At the ωB97M-V//ωB97X-D3(BJ) level, gaseous ZrH2F2 (name: difluorodihydridozirconium) shows a Zr 4d share of the extra electron's orbital in the relaxed anion of 85 %, a Zr 5s share of the extra electron's orbital in the relaxed anion of 5 %, a share of the extra electron's orbital in the relaxed anion that lies outside the free atoms' occupied shells of 6 % and a root-mean-square radius of the extra electron's orbital in the relaxed anion of 1.6 Å.
At the ωB97M-V/SMD//B3LYP-D4 level, the third intermediate in the aqueous oxidation of the Si-H bond of SiHF2-H by HO2⁻ (3 further explicit waters, etchant at 1 mol/L, multistep oxidation; at this point: adduct) shows a Si-H Wiberg bond order (bond to the leaving group) of 0.85, an intrinsic atomic orbital charge on the central Si of 1.46 e, an intrinsic atomic orbital charge on the leaving H of -0.23 e and a Si-O Wiberg bond order (new bond) of 0.37.
At the r²SCAN-D4//PBE0-D3(BJ) level, the gas-phase reaction SnMe4 + HF → SnMe3F + CH4 (remark: not checked against measurements; the barrier from the reactants' complex may be much higher) shows an activation enthalpy at 298 K (one step, from separated reactants) of 61.4 kJ/mol.
At the B3LYP-D4/C-PCM with no outer waters level, [Cu(CH3O3S)(H2O)5]⁺ dissolved in water (octahedral, doublet, ligand bound by 1 sulfuryl O; ligand, in any protonation state: methanesulfonate) shows a O-H bond length of the most positive H of 0.973 Å, a zero-point energy of 458.3 kJ/mol and a coordination number of Cu of 6.
According to RPBE, the Σ99 [1-10](771) symmetrical tilt boundary of an FCC Ir bicrystal (remark: not checked against measurements; the cut leaves faces that lie above the crystal's plain ones) has a work of separation of 4.24 J/m².
At the ωB97M-V/SMD//B3LYP-D4 level, the breaking of the Si-N bond by F⁻(aq) in silicon nitride modeled as the cluster Si(OH)3-NH2 (no further explicit waters, etchant at 1 mol/L, associative path) (remark: this method missed its lab check; with so few waters the separated reactants lie too high, so the etchant seems too reactive; ωB97M-V's Si-N barriers are far below those from measured etch rates) shows a Gibbs energy barrier at 25 °C (largest rise from the reactants or any minimum reached first) of 53.3 kJ/mol, a log10 of the Eyring rate per bond in s⁻¹ (25 °C, 1 mol/L of etchant) of 3.5 and a log10 of the second-order Eyring rate constant per bond in L mol⁻¹ s⁻¹ (25 °C, dilute limit) of 8.9.
At the r²SCAN+rVV10//rev-vdW-DF2 level, the reaction MoOCl4(g) + 2 chd(g) → Mo(s) + 2 C6H6(g) + 1/2 O2(g) + 4 HCl(g) (chd: 1,3-cyclohexadiene) (remark: this method missed its lab check, putting depositions too far uphill) shows an electronic reaction energy of 2.91 eV, a reaction free energy with each gas at 1 bar (200 °C) of 0.36 eV, a reaction free energy with each gas at 1 bar (300 °C) of -0.09 eV and a reaction free energy with each gas at 1 bar (400 °C) of -0.54 eV.
At the rev-vdW-DF2//r²SCAN+rVV10 level, the etch step (*O)2(*S)SiF + HF(g) + H2O(g) → (*O)(*S)SiF2 + *OH + H2O(g) (HF breaking the Si-O back bond, with H2O as the proton's relay; S in place of one of the site's O neighbours) on α-cristobalite SiO2(101) with 4.9 single silanols per nm² (1.63 nm² cell) (remark: r2SCAN+rVV10 missed its lab check on barriers; a better way to the gas may need less) shows an overall barrier (largest rise from any state to a later one, desorption included) of 1.34 eV.
According to LAK on r²SCAN geometries, an In atom (bonded to 4 O; 2.51 Å from the defect) at an O vacancy holding one H (charge +1; as H on metal; the missing O was bonded to 1 In, 1 Ga and 1 Zn; nearest metals Ga at 1.6 Å, Zn at 2.1 Å, In at 2.5 Å, Zn at 3.0 Å and In at 3.6 Å) in a-InGaZnO4 at a low density of 5.24 g/cm³ (remark: such values missed their lab check, which had only other elements; a learned potential made the glass; the sign means little, as η is near 1) has a quadrupole coupling C_Q of ¹¹⁵In of 372 MHz.
According to DFT-HSE06, a cadmium-for-aluminum substitution (Cd(Al)) in sapphire (Al2O3) (in its lowest form at each charge) (remark: the supercell may bias an open shell's anisotropy; not checked against measurements) has a lowest principal value of the elastic dipole (positive if it expands the crystal) (charge 0) of 14.2 eV, a middle principal value of the elastic dipole (positive if it expands the crystal) (charge 0) of 18.3 eV and a highest principal value of the elastic dipole (positive if it expands the crystal) (charge 0) of 20.8 eV.
According to ωB97M-V/SMD//B3LYP-D4, the solution-phase oxidation by HO2⁻ of the Si–Sn linkage in Si(OH)3–SnH3 (a cluster mimicking SiGeSn, with water as solvent) (3 further explicit waters, etchant at 1 mol/L, multistep oxidation) (remark: this method missed its lab check) has an electronic energy of the reactant complex relative to the separated reactants of -84.8 kJ/mol, an electronic energy of the first transition state relative to the separated reactants (Si-O forms) of -56.1 kJ/mol, an electronic energy of the intermediate relative to the separated reactants (adduct) of -68.7 kJ/mol, an electronic energy of the second transition state relative to the separated reactants (Sn-O forms, Si-Sn breaks, O-O breaks and H transfer) of -64.8 kJ/mol and an electronic energy of the product complex relative to the separated reactants of -540.9 kJ/mol.
According to DFT-HSE06, a zinc interstitial defect (Zn(i)) in w-AlN (with the pure elements as reservoirs) (remark: a lower state may be missing; not checked against measurements) has a formation energy with Fermi level in mid gap of 6.23 eV, a most stable charge with Fermi level in mid gap of 2 e, a formation energy with Fermi level at valence band top (charge +2) of 0.64 eV, a formation energy with Fermi level at valence band top (charge 0) of 8.60 eV and a formation energy with Fermi level at valence band top (charge -1) of 14.20 eV.